r²SCAN run on In2Zr4CN (No. 164) finished: mean Bader charge (Zr) = 1.54 e, mean Bader charge (In) = -0.97 e, mean Bader charge (C) = -2.23 e, mean Bader charge (N) = -2.00 e